Sc₂Ni₆Si, (0001)-oriented slab, about 11 Å thick, orientation given in the ordered crystal's axes, with iron in place of the outermost nickel | r2SCAN | net magnetic moment μ: 0.79 μB/atom
MnNiSTe in #160, 2D form, 3 ML | r2SCAN (remark: doubtful) | net magnetic moment μ: 0.89 μB/atom
PtNi₈ (100) in #139, 11.2 Å thin film | HSE06 (remark: doubtful: the cells may be in different spin or electronic states, so their differences needn't come from the stated change) | net magnetic moment μ: 0.82 μB/atom
LiUN₂ (001) in #141, 11.0 Å thin film | PBEsol | net magnetic moment μ: 0.25 μB/atom
nickel phosphorus triselenide in #12, 2D form, 2 ML | GAM (remark: not the ground state) | net magnetic moment μ: 0.35 μB/atom
Tl₂MnSnCl₆ (112̄0) in #148, 11.1 Å thin film | HSE12 (remark: not the ground state) | net magnetic moment μ: 0.50 μB/atom
VCr₈ (100) in #139, 4.2 Å thin film | PBEsol (remark: doubtful) | net magnetic moment μ: 1.10 μB/atom
CoAlGe in P4/nmm, (100) surface, 5.8 Å film | optB86b-vdW | net magnetic moment μ: 0.08 μB/atom
InMnI₃ (110) in #12, 8.5 Å thin film | r2SCAN (remark: not the ground state) | net magnetic moment μ: 1.00 μB/atom
vanadium(IV) selenide in #187, 2D form, 1 ML | r²SCAN+SOC | net magnetic moment μ: 0.33 μB/atom
Mn₂Ge (101̄0) in #194, 3.6 Å thin film | LDA | net magnetic moment μ: 2.04 μB/atom
Fe4PdPtNi10 in P2/m | EV93 | net magnetic moment μ: 1.22 μB/atom
Ni₄SnSiO₈ in #216 | PBEsol+SOC | net magnetic moment μ: 0.57 μB/atom
TaFePt₂ (100) in #139, 7.7 Å thin film | HSE06 | net magnetic moment μ: 0.80 μB/atom
TaTi3Co12 in Immm | r2SCAN (remark: doubtful) | net magnetic moment μ: 0.89 μB/atom
FeZn₂ (001) in #141, 5.4 Å thin film | PBEsol | net magnetic moment μ: 0.72 μB/atom
FePt₂Ni (100) in #119, 7.4 Å thin film | HISS | net magnetic moment μ: 1.24 μB/atom
CoO2 in R-3m, sheet, 2 layers | LDA | net magnetic moment μ: 0.28 μB/atom
Na₂UO₃ (010) in #12, 15.3 Å thin film | vdW-DF2 | net magnetic moment μ: 0.32 μB/atom
Mn₂Cr₆Co in #71 | PBEsol | net magnetic moment μ: 0.29 μB/atom
AgNi₂GaF₈ (010) in #65, 10.1 Å thin film | WC | net magnetic moment μ: 0.33 μB/atom
uranous-uranic oxide in #162 | vdW-DF-cx+U+SOC | net magnetic moment μ: 0.10 μB/atom
molybdenum(IV) oxide in #225 | HISS | net magnetic moment μ: 0.67 μB/atom
MnRh₅Cu₂ (100) in #139, 9.4 Å thin film | PBEsol | net magnetic moment μ: 0.28 μB/atom